formula	system	theory	remark	reaction energy ΔE for taking up the ligand [eV]
fluorinated (1̄11) facet of m-ZrO₂ carrying 18.0 F per square nanometre	reaction Zr(C2H5)3* + F* + Zn(C2H5)2(g) → Zr(C2H5)4* + ZnF(C2H5)(g) at a top Zr atom (originally bonded to 6 F; already out on the surface, 6.4 Å from its lattice site), reconstructed surface, 1.33 nm² cell	HSE06-D3(BJ)//r²SCAN+rVV10	not checked against measurements; includes a rearrangement of the surface; the surface has many rebuilt forms, and lower ones may exist; the surface is metastable, as it has a lower form	1.61
GaF₃ in amorphous form	reaction Ga(C2H5)* + F* + C2H6(g) → Ga(C2H5)2* + HF(g) at a top Ga atom (originally bonded to 5 F), simulation cell with a 1.39 nm² cross-section parallel to the surface	HSE06-D3(BJ)//r²SCAN+rVV10	not checked against measurements; a state may be metastable; one site of one small amorphous model	1.80
β-ZrF4(100) with one added ZrF4 unit	reaction Zr* + THF(g) → Zr(THF)* at the added Zr atom (originally bonded to 6 F), 1.54 nm² cell	rev-vdW-DF2//r²SCAN+rVV10	not checked against measurements	-1.35